First-principles data

Within r2SCAN, a 2D form of ordered WSe0.5Te1.5 in P2/m (N = 2 layers) is found to have a hole mass (harmonic mean over directions) of 2.101 m_e.

Within PBEsol, Cs2ZnSbH in P21/m (remark: doubtful) is found to have a hole mass (harmonic mean over directions) of 0.334 m_e.

BaGeP2 in I-42d was studied in PBEsol, where its hole mass (harmonic mean over directions) equals 0.343 m_e, its shear modulus (Hill average) equals 23.53 GPa, its Young's modulus (Hill average) equals 61.18 GPa, its elastic constant C11 equals 111.2 GPa, its elastic constant C12 equals 54.99 GPa and its elastic constant C13 equals 29.64 GPa.

Within WC, ordered Mg0.5Hg0.5Te in Pmn21 is found to have a hole mass (harmonic mean over directions) of 0.445 m_e.

Within PBEsol, ordered Cd0.75Mg0.25S in Cm is found to have a hole mass (harmonic mean over directions) of 0.377 m_e.

Within PBEsol+D3(BJ), ordered In0.25Ga0.75P0.75As0.25 in Pm is found to have a hole mass (harmonic mean over directions) of 0.178 m_e.

the barium scandium gold selenide BaScAuSe3 in P21/m was studied in TASK, where its hole mass (harmonic mean over directions) equals 0.581 m_e.

half-Heusler TaCoSn was studied in HSE06 (remark: doubtful), where its hole mass (harmonic mean over directions) equals 1.149 m_e.

Within PBEsol, CdGeO3 in R-3c is found to have a hole mass (harmonic mean over directions) of 1.909 m_e.

Within TM, CdAl4As4Se in Cm is found to have a hole mass (harmonic mean over directions) of 0.293 m_e and a median energy of the optical transitions of 4.545 eV.

Ga5AlP4As2 in Cm was studied in optB88-vdW, where its hole mass (harmonic mean over directions) equals 0.189 m_e.

ordered AgGaSe0.75S1.25 in P1 was studied in PBEsol+D3, where its hole mass (harmonic mean over directions) equals 0.328 m_e.